r2SCAN+rVV10 predicts that hexafluoroacetylacetone (enol) adsorbed on bare α-Al2O3(0001) (coverage 0.73 per nm², intact) (remark: at best metastable, as a reacted form is lower in r2SCAN+rVV10; a bond of the surface opens) has a shortest F_ads–Al_surf bond distance of 1.98 angstrom, a shortest O_ads–Al_surf bond distance of 1.81 angstrom, a shortest C_ads–O_surf bond distance of 1.46 angstrom, a largest change in C–O bond distance upon adsorption of 0.155 angstrom, a largest change in C–F bond distance upon adsorption of 0.122 angstrom and a largest change in C-C bond length on adsorption of 0.072 angstrom.